Simulation summary

According to PBE+U, Mn₂Ag₆O₇ [P2/c, no. 13] has a lattice constant a of 8.188 angstrom, a lattice constant b of 5.573 angstrom, a lattice parameter c of 10.78 angstrom and a conventional unit cell angle β of 113.8 degrees.
According to PBEsol, hexagonal La₂O₃ (-2% (0001) biaxial strain) has a wavenumber of the lowest-lying optical phonon at the Brillouin zone centre (negative if imaginary) of 103.7 cm⁻¹ and an orientationally averaged electronic relative permittivity ε_r,∞ of 4.850. When unstrained La2O3 (P-3m1) is measured, the electronic permittivity is 4 (refractive index squared).